compound  symmetry  case  method  remark  result
TaVSn2S6TeSe  P3m1  +0.8% isotropic strain within the (0001) plane  vdW-DF-cx  doubtful: it includes the strain energy of another functional's geometry  E_strained − E_unstrained 5.692 meV atom⁻¹
Ge5Si9  C2  (001) plane strained biaxially by +1.6%, remaining dimensions unchanged  MACE-MPA-0 (machine-learned potential)  -  E_strained − E_unstrained 6.021 meV atom⁻¹; mean in-plane stress (negative in compression) 2.724 GPa
ordered In0.5Ga0.5P  P3m1  +1% axial strain in the [0001] direction  DFT (PBEsol)  -  E_strained − E_unstrained 0.903 meV atom⁻¹; uniaxial tensile stress (negative in compression) 1.427 GPa
SbI3  P63  -3.6% axial strain in the [11-20] direction  rev-vdW-DF2  -  E_strained − E_unstrained 3.896 meV atom⁻¹; uniaxial tensile stress (negative in compression) -0.841 GPa